Crystal; Case; Method; Remark; E_act vs. separately adsorbed reactants [eV]
Me-amd* + H2O2* → HMe-amd* + OOH* on the Cu(111) surface; HMe-amd: N,N'-dimethylacetamidine, Me-amd: N,N'-dimethylacetamidinate; RPBE//rev-vdW-DF2; a lower minimum lies just before the saddle; 0.34